Sn<sub>3</sub>CdZnO<sub>8</sub> (Cm, No. 8) | GGA-PBEsol | energy of formation -1.5 eV/atom
GaB<sub>2</sub>NAs<sub>2</sub> (P3m1, No. 156) | r²SCAN | volume 13 Å³/atom
TaNbP2 (Pmm2) | WC | density of states within about 0.2 eV of the Fermi level 0.113 states/eV per atom
GaOsZr (P-62m, No. 189) | SevenNet-l3i5 (machine-learned potential) | volume 17 Å³/atom